DFT results

bare (111) face of copper, reaction CF3C2H4SH → C3H4F3S* + H* (by S-H scission), 10 Pa gas pressure, 0.88 nm² cell / transition-state theory on rev-vdW-DF2//r2SCAN+rVV10 (remark: this method missed its lab check on sticking probabilities; assumes that the H is carried off) / log10 of the site-normalised net rate (s⁻¹) at 150 °C, parallel reactions not considered 3.6 / log10 of the site-normalised net rate (s⁻¹) at 250 °C, parallel reactions not considered 2.8 / log10 of the site-normalised net rate (s⁻¹) at 350 °C, parallel reactions not considered 2.3 / log10 of the site-normalised net rate (s⁻¹) at 450 °C, parallel reactions not considered 2.0
gaseous IrI2, name: iridium diiodide / ωB97M-V without VV10//ωB97X-D3(BJ) / electric dipole moment 0.00 D
amorphous oxide with a metal composition of In:Ga:Zn = 1:3:2, Ga atom (bonded to 4 O; to 5 O without the defect; 2.36 Å from the defect) at an O vacancy (charge 0; the missing O was bonded to 1 In and 3 Ga; nearest metals Ga at 1.4 Å, Ga at 1.5 Å, Ga at 2.4 Å, In at 2.4 Å and Ga at 3.2 Å) / LAK on r2SCAN geometries (remark: such values missed their lab check; a learned potential made the glass) / ⁷¹Ga quadrupolar coupling constant C_Q -12.7 MHz
WCl₄ in C2/m / optB88-vdW//rev-vdW-DF2 (remark: has imaginary modes; on a k-mesh that can miss the band edges) / theoretical VBM–CBM gap 0.2 eV
bare monoclinic HfO2(-111), etch step *Hf + *OH + HCl(g) → *Hf-Cl + H2O(g) (HCl turning OH into H2O; once the site has reacted with 1 HCl), 1.31 nm² cell / r2SCAN+rVV10 (remark: not checked against measurements; a barrierless path may exist; other bonds change too) / highest overall barrier between any state and a later state, with the desorption step counted 0.73 eV
reaction Mo(N(CH3)2)4* → Mo(CH3NCH2)(N(CH3)2)3* + H* on Si-terminated hexagonal MoSi2(10-11) / RPBE//rev-vdW-DF2 (remark: the barrier may be too low, as DFT didn't follow the whole path; the reactant is unbound in this method, so this means little) / forward barrier Ea,fwd, referenced to the adsorbed reactant 0.69 eV
the gas-phase reaction BHF2 → BF + HF / transition-state theory on PBE0-D3(BJ) with Lindemann falloff (remark: the same calculation in ωB97M-V missed its lab check on main-group rates) / common logarithm of the gas-phase rate coefficient in s⁻¹ at 300 °C, N₂ pressure 100 Pa -26.3
Au(111) (clean surface), ordered monolayer of the carboxylic acid C19H38O2 (R-COOH → RCOO* + ½ H2, R = octadecyl), molecular coverage 3.92 nm⁻², 2 per periodic cell / rev-vdW-DF2 (remark: not checked against measurements; without the herringbone reconstruction) / ΔE_rxn per molecule (vs uncoated surface + gas, negative if favourable) -1.18 eV / monolayer formation energy per unit area from the uncoated surface and the gas (negative if favourable) -4.6 eV/nm² / WF of the uncoated surface 5.49 eV
bare (110) face of tungsten, reaction [C4H10N]* + MoCl5 → Cl* + [C4H10N]MoCl4 at a full inhibitor layer of butylamine (bound by BuNH2 → C4H10N* + ½ H2; 6.1 per nm²), surface cell area 1.48 nm² / optB88-vdW//r2SCAN+rVV10 (remark: not checked against measurements; the top may be a constrained point on the way into the layer) / transition-state energy relative to the separated reactants 0.44 eV
Hf-alloyed SrTiO₃ perovskite with 1 Hf on the Ti sublattice per 4 formula units, (110)-oriented film under -2% biaxial strain, space group P1, pseudocubic setting with a ≤ b / PBEsol (remark: not checked against measurements; for one orientation of the dopants) / a-axis lattice constant 3.925 Å / b lattice parameter 3.942 Å / unit cell parameter c 3.863 Å / unit-cell volume per formula unit (V/Z) 59.73 Å^3 / mean interoctahedral B–X–B bond angle 164.4 deg / largest cell-angle deviation Δθ_max from 90° 2.0 deg
the reaction C2H6* → 2 CH3* on Co/Si-terminated CoSi2(110) / RPBE//rev-vdW-DF2 (remark: the reactant is unbound in this method, so this means little) / forward barrier Ea,fwd, referenced to the adsorbed reactant 2.76 eV
free-standing Hf₀.₅Zr₀.₅O₂ slab (parent phase: polar orthorhombic Pca21, orientation: (001), cation layers: 6), polar axis c, Hf and Zr in alternate planes, 1×2 cell, with 2 × (OH⁻ added on the positive face and H⁺ added on the negative face), doped with 2 La for Hf and 1 O vacancy per 53 Å² cell, dopants in the outermost cation layer at the polarization's positive face / LDA on r2SCAN+rVV10 geometries (remark: not checked against measurements; includes a lasting rearrangement of the host) / La doping energy ΔE with uptake of La₂O₃ (hexagonal) and release of HfO₂ (monoclinic) -0.785 eV per La
bare Ru(0001), reaction Ru(EtCp)2 → C14H17Ru* + H* (by C-H scission; Ru(EtCp)2 = bis(ethylcyclopentadienyl)ruthenium) at a full inhibitor layer of butylamine (bound by BuNH2 → C4H10N* + ½ H2; 2.5 per nm²), 1.57 nm² cell / rev-vdW-DF2//r2SCAN+rVV10 (remark: not checked against measurements; an unconfirmed saddle) / transition-state energy relative to the separated reactants 0.43 eV / ETS − EIS, with the adsorbed state as initial state (IS) 1.19 eV / shift of the transition-state energy by the inhibitor, inhibited less uninhibited surface, each at its best site 2.27 eV
NH2 adsorbed on bare NiSi(010), in the setting Pnma, whose b is the shortest axis, coverage 0.89 per nm², intact / RPA@PBEsol//r2SCAN+rVV10 (remark: not checked against measurements; the thin slab distorts; the surface is metastable, as it has a lower form) / binding energy to the surface (negative if bound) -3.38 eV
F⁻ attack on BF₂–OSi(OH)₃ with B–O bond rupture in water (molecular model of borosilicate glass), associative pathway, 3 additional explicit waters, etchant concentration 1 mol/L / LC-ωPBE-D3(BJ)/SMD//B3LYP-D4 (remark: this method missed its lab check; a lower path may exist) / activation free energy at 25 °C (largest rise from the reactants or any earlier minimum, on or off the pathway) 135.2 kJ/mol / log10 k (Eyring, per bond, k in s⁻¹, 25 °C, 1 M etchant) -10.9
V_N defect in the TaN(001)–a-Al₂O₃–TaN(001) sandwich, in the electrode, 4.4 Å from interface 1, coordinated by 6 Ta, 8.0×10¹³ cm⁻² / LAK (remark: one site in one model; includes a wider rearrangement of the stack; not checked against measurements) / defect formation energy for electrons exchanged with the electrode Fermi level, with respect to N₂ molecules -0.06 eV
fluorinated monoclinic HfO2(-111), with 18.3 F per nm², reaction Hf(NH3)* + NH3(g) → Hf(NH3)2* at a top Hf atom (originally bonded to already come out onto the surface, 6.3 Å from its site, and has 6 F), in a rebuilt form of the surface, 1.31 nm² cell / RPBE//r2SCAN+rVV10 (remark: not checked against measurements; the surface has many rebuilt forms, and lower ones may exist; the surface is metastable, as it has a lower form) / reaction energy of the ligand's uptake -1.16 eV
α-AlF3(01-12) with one added AlF3 unit, reaction Al* + 3 F* + HCOOH(g) → AlF2(HCOO)(g) + HF(g) at the added Al atom (originally bonded to 5 F), 1.92 nm² cell / ωB97M-V//r2SCAN+rVV10 (remark: r2SCAN+rVV10 missed its lab check on which materials etch) / overall reaction energy per atom removed 2.98 eV
tetragonal (P42/nmc) Hf0.5Zr0.5O2 with Ce on 37.5% of the cation sites, stress-free, one quasi-random Ce12Hf10Zr10O64 cell / r2SCAN+rVV10 (remark: not checked against measurements; the tetragonal cell is distorted, and is tetragonal only on average) / VRH bulk modulus 149 GPa / modulus of rigidity (Hill average) 55 GPa
the gas-phase reaction TaMe2 → TaMe + Me / a collision-limit estimate on PBE0-D3(BJ) (remark: not checked against measurements; a ground state's spin is unsure) / log10 k∞ (s⁻¹), upper bound, 200 °C -16.7 / log10 k∞ (s⁻¹), upper bound, 300 °C -10.9 / log10 k∞ (s⁻¹), upper bound, 400 °C -6.8
TiSi₂ (101) in Fddd, C54 structure, axes b < a < c, 17.8 Å slab, relaxed in the 1×1 cell, cut between atomic planes 1.03 Å apart, with Si outermost on both sides, for the outermost Si atom / r2SCAN / atomic displacement along the outward surface normal from the bulk-truncated position 0.30 Å / in-plane displacement from the bulk position 1.16 Å / Bader charge -0.34 e / shortest Si-Si interatomic distance 2.329 Å
sinoite (Si₂N₂O), N-on-O antisite, charge +1, spin 1, about Cs symmetry, nucleus: Si with 1 O at 1.62 Å and 3 N at 1.71 to 1.74 Å, 3.57 Å from the atom with the most spin, mean of 2 alike / r2SCAN on HSE06 geometries (remark: HSE06, which gave the structure, may spread the hole too far) / net spin within the atom's Voronoi cell 0.000 electrons
isolated neutral Se–Ru atom pair, lowest-energy spin-unrestricted solution found / scalar-relativistic r2SCAN / expectation value of the S² operator with the atoms 1.3 Å apart 0.00 / expectation value of the S² operator with the atoms 1.4 Å apart 0.00 / expectation value of the S² operator with the atoms 1.5 Å apart 0.00 / expectation value of the S² operator with the atoms 1.6 Å apart 0.00 / expectation value of the S² operator with the atoms 1.8 Å apart 6.01 / expectation value of the S² operator with the atoms 2 Å apart 6.01
NH₃ on Mo(321), supercell area of 1.11 nm² / optB88-vdW//rev-vdW-DF2 / average binding energy per adsorbate at 0.9 per nm², with negative meaning bound -1.19 eV / average binding energy per adsorbate at 3.6 per nm², with negative meaning bound -1.01 eV / average binding energy per adsorbate at 5.4 per nm², with negative meaning bound -0.91 eV / average binding energy per adsorbate at 7.2 per nm², with negative meaning bound -0.78 eV
a free-standing (101) film of 6 cation layers cut from tetragonal (P42/nmc) HfO2, indexed on a 3.6 × 3.6 × 5.2 Å cell, bare, doped with 1 Al for Hf and 1 interstitial H per 45 Å² cell, dopants in the middle layers / r2SCAN+rVV10 (remark: not checked against measurements; the doped film is only metastable) / dopant solution energy (sources: corundum and H₂O, sink: monoclinic HfO₂) 1.143 eV per Al / abs. change in face-to-face E_vac offset (doped vs. undoped) 0.04 eV
CF2 adsorbed on bare Cu2O(111), coverage 0.81 per nm², intact / r2SCAN+rVV10 (remark: not checked against measurements; at best metastable, as a reacted form is lower in r2SCAN+rVV10) / binding energy to the surface (negative if bound) -2.15 eV
amorphous Hf2Si2O5N2, reaction Hf-N + NH3 → Hf-NH2 + H-N of one molecule with one Hf-N bond, at one 2.01 Å bond picked for a low transition state and for a low product, with the attacked Hf bonded to 4 O and 2 N, and the leaving N to 2 Si and 1 Hf at angles of 121° and 138° to the bond, at the transition state / r2SCAN+rVV10 (remark: a learned potential made the glass; other bonds change too; the attacked bond doesn't fully break; a higher saddle may lie on the way) / separation between the Hf under attack and the departing N 2.16 Å / separation between the Hf under attack and the incoming molecule's N 2.75 Å / interatomic distance between the reacting molecule's N and the migrating H 1.65 Å / N···H distance (leaving atom to transferred atom) 1.12 Å
a-SiO₂ (4.1 OH/nm²), reaction Ru(dmbd)(CO)3 → Ru(dmbd)(CO)2* + CO (Ru(dmbd)(CO)3 = tricarbonyl(2,3-dimethylbutadiene)ruthenium) at a full inhibitor layer of bis(dimethylamino)dimethylsilane (bound by SiMe2(NMe2)2 + H* → SiC4H12N* + C2H7N; 2.1 per nm²), surface cell area 1.45 nm² / rev-vdW-DF2//r2SCAN+rVV10 (remark: not checked against measurements; one patch of a glass that a learned potential made; the slab has a lower form) / transition-state energy relative to the separated reactants 1.65 eV / ETS − EIS, with the adsorbed state as initial state (IS) 2.33 eV / ΔEr for forming the adsorbed products from the non-interacting reactants 1.43 eV / overall reaction energy, separated reactants to separated products 1.58 eV
Ge, H at an interstitial site paired with a substitutional P dopant, at the measured lattice, charge 0, atom: Ge with 1 H at 1.60 Å, 3 Ge at 2.42 Å and 1 P at 3.11 Å, 1.6 Å from the defect / PBEsol ΔSCF on r2SCAN geometries (remark: such values missed their lab check; one k-point can split like atoms by about 0.3 eV) / Ge 2p core-level shift relative to the perfect crystal -0.24 eV
amorphous InGaZnO4 of low density (5.24 g/cm³), Ga atom (bonded to 4 O; 3.73 Å from the defect) at interstitial H (charge +1; as a hydroxyl; nearest metals Zn at 2.5 Å, In at 2.7 Å, Ga at 3.2 Å, Ga at 3.4 Å and Zn at 3.5 Å) / r2SCAN (remark: not checked against measurements; a learned potential made the glass; without the cell's charged background, about 0.2 eV higher per unit of positive charge; with the core hole its sign may differ) / Ga 1s binding energy shift in the initial-state approximation, relative to the Ga mean in the pristine film -0.10 eV / initial-state contribution to the Ga 1s binding energy shift, referenced to the same atom with no defect present 0.26 eV
bare TiO₂ anatase (101), etch step *Ti + *OH + HF(g) → *Ti-F + H2O(g) (HF turning OH into H2O; once the site has reacted with 1 HF), 1.16 nm² supercell / r2SCAN+rVV10 (remark: not checked against measurements; other bonds change too) / ΔE_rxn (separated reactants → separated products, most favourable site found) -0.31 eV
4L-WS₂ in the AbA-BcB-CbC-BcB configuration, stacking written from the bottom layer up, anion sites capitalized / LDA (remark: not checked against measurements) / a (fixed at the monolayer value) 3.131 Å / electrostatic potential of the top vacuum region relative to the bottom one -79.3 mV / vertical 2D polarization (up is positive) -0.702 pC/m